Calculated properties

We ran transition-state theory on optB88-vdW//r²SCAN+rVV10 on the reaction O-H* + Hf(NMe2)4 → O-Hf(NMe2)3* + HNMe2 (Hf(NMe2)4 = tetrakis(dimethylamido)hafnium) at a full inhibitor layer of bis(dimethylamino)dimethylsilane (bound by SiMe2(NMe2)2 + H* → SiC4H12N* + C2H7N; 2.1 per nm²) on non-crystalline SiO2 with 4.1 surface OH groups per square nanometer (1.45 nm² surface unit cell, gas-phase pressure of 10 Pa) (remark: not checked against measurements; one patch of a glass that a learned potential made; the slab has a lower form; with estimated vibrations) and found that its activation energy of the reaction from the adsorbed state, from the local Arrhenius slope at 250 °C is 0.53 eV, its base-10 logarithm of the unimolecular rate constant from the adsorbed state in s⁻¹ at 250 °C is 6.1, its log10 of the back-reaction rate constant in s⁻¹ at 250 °C is 4.0, its Arrhenius activation energy for product desorption into the gas phase at 250 °C is 0.37 eV, its common logarithm of k_des in s⁻¹ for the volatile product at 250 °C is 11.9 and its log10 of the reaction probability per surface collision at 250 °C is -4.5.